Calculated properties

When Re at the Sb position in stibnite antimony trisulfide (on the 4c site with 6 S neighbours at a mean 2.84 Å) is calculated with HSE06 hybrid DFT (remark: this charge state isn't settled), the d_min(Re–S), q = 0 is 2.37 Å, the magnitude of the Re displacement from its lattice site for defect charge 0 is 0.11 Å, the d_min(Re–S), q = -1 is 2.36 Å, the magnitude of the Re displacement from its lattice site for defect charge -1 is 0.12 Å, the d_min(Re–S), q = -2 is 2.37 Å and the magnitude of the Re displacement from its lattice site for defect charge -2 is 0.11 Å.